Task: estimate the r²SCAN+U result for rhombohedral Fe3Al3Cr2O12 (iron aluminum chromium oxide) (space group #148).
Answer: shear elastic modulus 120.3 GPa and elastic modulus (E) 308 GPa

Q: What does r2SCAN meta-GGA give for monoclinic Pb2MoO5 (lead molybdenum oxide) (space group #12)?
A: The shear elastic modulus is 16 GPa and the elastic modulus (E) is 42 GPa.

Q: What does r2SCAN meta-GGA give for orthorhombic SrCaCo4As4 (strontium calcium cobalt arsenide) (space group #65)?
A: The shear elastic modulus is 32 GPa and the elastic modulus (E) is 82 GPa.

Q: What does DFT (PBE) give for costibite (CoSSb)?
A: The shear elastic modulus is 76 GPa and the elastic modulus (E) is 186 GPa.

Q: What does r2SCAN meta-GGA give for tetragonal Mn2Ni2N (manganese nickel nitride) (space group #123)?
A: The shear elastic modulus is 74 GPa and the elastic modulus (E) is 194 GPa.

Task: estimate the r2SCAN meta-GGA result for CsCl-type LiTl.
Answer: shear elastic modulus 17.6 GPa and elastic modulus (E) 45 GPa

Q: What does r²SCAN+rVV10 give for orthorhombic TlMnCrO4 (thallium manganese chromium oxide) (space group #59)?
A: The shear elastic modulus is 34 GPa and the elastic modulus (E) is 90 GPa.

Task: estimate the r2SCAN meta-GGA result for hexagonal Lu-Cd-Ga compound LuCdGa (space group #186).
Answer: shear elastic modulus 52.9 GPa and elastic modulus (E) 129 GPa

Q: What does r2SCAN meta-GGA give for orthorhombic Li-Cu-Be compound LiCu3Be2 (space group #20) (no spin)?
A: The shear elastic modulus is 53 GPa and the elastic modulus (E) is 136 GPa.

Q: What does r2SCAN meta-GGA give for tetragonal B4C4GdY (space group #97)?
A: The shear elastic modulus is 125 GPa and the elastic modulus (E) is 305 GPa.

Q: What does r2SCAN meta-GGA give for TaVC (space group P3m1)?
A: The shear elastic modulus is 126 GPa and the elastic modulus (E) is 323 GPa.

Q: What does r2SCAN meta-GGA give for Ni3SiW2 Laves phase?
A: The shear elastic modulus is 160 GPa and the elastic modulus (E) is 405 GPa.

Q: What does r2SCAN meta-GGA give for orthorhombic CsO6TeV (space group #74)?
A: The shear elastic modulus is 100 GPa and the elastic modulus (E) is 240 GPa.

Q: What does r2SCAN meta-GGA give for orthorhombic LuFe2Si2 (lutetium iron silicide) (space group #57)?
A: The shear elastic modulus is 104 GPa and the elastic modulus (E) is 248 GPa.

Task: estimate the DFT (PBE) result for NbO (space group P-6m2).
Answer: shear elastic modulus 82.7 GPa and elastic modulus (E) 223 GPa

Q: What does r2SCAN meta-GGA give for tetragonal Li-Mn-Ga compound Li2Mn5Ga5 (space group #123)?
A: The shear elastic modulus is 30 GPa and the elastic modulus (E) is 77 GPa.

Q: What does DFT (PBE) give for hexagonal CNbSeTi (space group #186) (no spin)?
A: The shear elastic modulus is 110 GPa and the elastic modulus (E) is 271 GPa.

Q: What does r²SCAN+rVV10 give for Sr(OCN)2 (space group Fdd2)?
A: The shear elastic modulus is 19 GPa and the elastic modulus (E) is 51 GPa.

Task: estimate the r2SCAN meta-GGA result for Gd2AlGe2 (space group P4/mbm).
Answer: shear elastic modulus 56 GPa and elastic modulus (E) 136 GPa

Q: What does r2SCAN meta-GGA give for tetragonal Ti2Fe4GaAs (titanium iron gallium arsenide) (space group #123)?
A: The shear elastic modulus is 140 GPa and the elastic modulus (E) is 348 GPa.

Q: What does DFT (PBE) give for Ta4Fe5Si3 (space group Amm2)?
A: The shear elastic modulus is 129 GPa and the elastic modulus (E) is 326 GPa.

Task: estimate the r2SCAN meta-GGA result for rhombohedral Pd-Cu compound Pd3Cu4 (space group #166).
Answer: shear elastic modulus 33 GPa and elastic modulus (E) 93 GPa

Task: estimate the r2SCAN meta-GGA result for CoAlSi (space group I4/mmm).
Answer: shear elastic modulus 98 GPa and elastic modulus (E) 243 GPa

Q: What does r2SCAN meta-GGA give for cubic Ti-Cr compound TiCr2 (space group #227)?
A: The shear elastic modulus is 79.5 GPa and the elastic modulus (E) is 212 GPa.

Task: estimate the r2SCAN meta-GGA result for zircon-type BiO4V.
Answer: shear elastic modulus 38 GPa and elastic modulus (E) 103 GPa

Task: estimate the DFT (PBE) result for orthorhombic Ho2S3 (holmium sulfide) (space group #62).
Answer: shear elastic modulus 43 GPa and elastic modulus (E) 109 GPa

Task: estimate the DFT (PBE) result for hexagonal La2CoGe3 (lanthanum cobalt germanide) (space group #191).
Answer: shear elastic modulus 52.7 GPa and elastic modulus (E) 129 GPa

Task: estimate the r2SCAN meta-GGA result for high-pressure O3U.
Answer: shear elastic modulus 49 GPa and elastic modulus (E) 125 GPa

Task: estimate the r2SCAN meta-GGA result for monoclinic La-Ir-Zn compound La2Ir2Zn (space group #15).
Answer: shear elastic modulus 31 GPa and elastic modulus (E) 85 GPa

Q: What does DFT (PBE) give for cubic Hf-Ta-Mo compound HfTaMo2 (space group #225)?
A: The shear elastic modulus is 52.3 GPa and the elastic modulus (E) is 144 GPa.

Task: estimate the r2SCAN meta-GGA result for Cr6PtSi (space group Pm-3).
Answer: shear elastic modulus 93 GPa and elastic modulus (E) 219 GPa

Q: What does r2SCAN meta-GGA give for EuPdP (space group P63/mmc)?
A: The shear elastic modulus is 40 GPa and the elastic modulus (E) is 104 GPa.